Calculated properties

Q: What does RPBE give for BaSiN2 (001) (Cmce, orthorhombic) (slab thickness = 11.3 Å)?
A: The E_vac − E_CBM is 1.19 eV.

Q: What does DFT-PBE give for In2Hf2O7 (010) (C2/m, monoclinic) (slab thickness = 13.5 Å)?
A: The E_vac − E_CBM is 4.34 eV.

Q: What does optB86b-vdW give for the (110) surface of fluorite CdF2 (Fm-3m) (11.2 Å film)?
A: The E_vac − E_CBM is 4.39 eV.
When CdF2 (fluorite, Fm-3m) is measured, the electron affinity is 4 eV (single crystal, photoemission yield).

Task: estimate the RPBE+D3(BJ) result for ordered Hg0.5Zn0.5Te (11-20) (P3m1, trigonal) (slab thickness = 4.4 Å).
Answer: E_vac − E_CBM 2.88 eV

Q: What does HSE06@PBE give for SnGe4STe4 (010) (Cm, monoclinic) (slab thickness = 6.3 Å)?
A: The E_vac − E_CBM is 4.10 eV.

Q: What does DFT (r2SCAN) give for In4GaAs2Sb3 (11-20) (R3m, rhombohedral) (slab thickness = 4.4 Å)?
A: The E_vac − E_CBM is 3.66 eV.

Task: estimate the HSE06@PBE result for a (001)-oriented film of indium tantalate (InTaO4) (~8 Å thick, outermost O replaced by Te).
Answer: E_vac − E_CBM 4.29 eV

Q: What does vdW-DF-cx give for the (110) surface of GeSiO4 (C2221) (5.0 Å film)?
A: The E_vac − E_CBM is 3.95 eV.